Computed values

| formula | symmetry | method | remark | highest-frequency Γ mode without LO–TO splitting [cm-1] |
|---|---|---|---|---|
| Zr2Rh2BiSb | R3m | DFT (PBE) | without LO-TO splitting | 209 |
| ScInAl2O6 | P-3m1 | DFT (PBEsol) | without LO-TO splitting | 774 |
| SnSi4CGe4 | Imm2 | PET-OMAD-S (machine-learned potential) | without LO-TO splitting | 518 |
| FeCoTe2 | P-4m2 | rev-vdW-DF2 | without LO-TO splitting | 290 |
| WGeSi | I4mm | DFT (PBEsol) | without LO-TO splitting | 370 |
| CuGaPCl | R3m | DFT (PBE) | without LO-TO splitting | 385 |
| Cd2Zn3Se4Te | Imm2 | PET-MAD-S 1.6 (machine-learned potential) | without LO-TO splitting | 219 |
| Na5Cl3I2 | C2/m | PET-OMat-S (machine-learned potential) | without LO-TO splitting | 188 |
| TiVSi4 | F222 | PET-MAD-S 1.6 (machine-learned potential) | without LO-TO splitting | 461 |
| FeCoB2 | Pmn21 | MACE-MPA-0 (machine-learned potential) | without LO-TO splitting | 709 |
| TiPdSi2 | Pmc21 | MACE-MPA-0 (machine-learned potential) | without LO-TO splitting | 344 |
| PbSnSTe | R3m | PET-MAD-S 1.6 (machine-learned potential) | without LO-TO splitting | 159 |
| La2ScAlO6 | R-3 | SevenNet-l3i5 (machine-learned potential) | without LO-TO splitting | 696 |
| MgCdZn2O4 | Cm | DFT (PBE) | without LO-TO splitting | 533 |
| TiMoSi2 | Pmn21 | PET-OMat-S (machine-learned potential) | without LO-TO splitting | 426 |
| NiPb3P4 | I-42m | DFT (PBE) | without LO-TO splitting | 326 |
| TaNbC2 | P4/mmm | DFT-LDA | without LO-TO splitting | 632 |
| zinc silicon nitride (ZnSiN2) | P3m1 | DFT (PBEsol) | without LO-TO splitting | 1000 |
| Te5Se | P2 | DFT (PBE) | without LO-TO splitting | 163 |
| CaHfSi2 | Amm2 | MACE-MPA-0 (machine-learned potential) | without LO-TO splitting | 348 |
| TiMo3CN | Imm2 | MACE-MPA-0 (machine-learned potential) | without LO-TO splitting | 576 |
| PdNiGe2 | P21/m | PET-OMat-S (machine-learned potential) | without LO-TO splitting | 246 |
| SnGeSeTe | R3m | PET-OMAD-S (machine-learned potential) | without LO-TO splitting | 164 |
| ZrPtS2Se2 | Pm | PET-MAD-S 1.6+D3(BJ) (machine-learned potential) | without LO-TO splitting | 351 |
| TaW6 | C2/m | DFT (PBEsol) | without LO-TO splitting | 217 |
| InCu3O2 | R-3m | DFT (PBE) | without LO-TO splitting | 594 |
| GaAl4As3Sb2 | R3m | DFT (PBEsol) | without LO-TO splitting | 361 |
| Zn4S3Te | P3m1 | PET-OMat-S (machine-learned potential) | without LO-TO splitting | 317 |
| Ti2SiGe | Pmn21 | MACE-MPA-0 (machine-learned potential) | without LO-TO splitting | 344 |
| HfWN2O2 | Pc | DFT (PBEsol) | without LO-TO splitting | 842 |
| InGaS2 | R3m | PET-OMAD-S+D3(BJ) (machine-learned potential) | without LO-TO splitting | 332 |
| TiTaGeSi3 | C2 | PET-OMAD-S (machine-learned potential) | without LO-TO splitting | 395 |